Computed values

monoclinic hafnium(IV) oxide, complex of the Li interstitial and Sn replacing Hf, charge -1, atom: Li with 4 O at 1.83 to 1.98 Å, 4 Hf at 2.49 to 2.84 Å and 1 Sn at 2.65 Å, part of the defect
functional: r2SCAN ΔSCF
remark: such values missed their lab check, which had only other elements
core-level Li 1s binding-energy shift (relative to Li on Hf's site at charge -3): 0.45 eV
initial-state part of the Li 1s shift (relative to Li on Hf's site at charge -3): 1.33 eV
final-state (screening) part of the Li 1s shift (relative to Li on Hf's site at charge -3): -0.88 eV

β-gallium sesquioxide in C2/m, monoclinic, complex of the Li interstitial and Li replacing Ga, charge -1, on the Ga site with 6 O at 1.94 to 2.08 Å, atom: Li with 4 O at 1.80 to 1.99 Å, 1 Li at 2.16 Å and 1 Ga at 2.33 Å, part of the defect
functional: HSE06 ΔSCF on r2SCAN geometries
remark: such values missed their lab check, which had only other elements
core-level Li 1s binding-energy shift (relative to Li on Ga's site at charge -2): 0.54 eV